DFT results

Compound; Symmetry; Case; Method; Remark; Relaxation energy in charge state +3, from the equilibrium geometry of charge state +2 [eV]; S (q = +3, from the q = +2 geometry); ħω_eff, charge state q = +3, along the +3/+2 configuration coordinate [meV]; Relaxation energy in charge state +2, from the equilibrium geometry of charge state +3 [eV]; S (q = +2, from the q = +3 geometry); ħω_eff, charge state q = +2, along the +3/+2 configuration coordinate [meV]
monoclinic hafnium oxide; P2_1/c, #14; nitrogen atom occupying an oxygen lattice site, on the O site with 3 Hf neighbours at a mean 2.08 Å, net spin 0 μB at charge +3 and 1 μB at charge +2, in a metastable form at charge +3; DD-r²SCAN; "one charge is never the lowest (negative U); a lower electronic state was found; such values missed their lab check"; 1.27; 34; 32; 1.53; 39; 35